Computed values

Compound & Space group & System & Method & Magnetic moment on the Fe atom [μ_B] \\
\hline
Ir (iridium) & No. 225 & iron at a substitutional site & PBEsol on r2SCAN geometries & 2.07 \\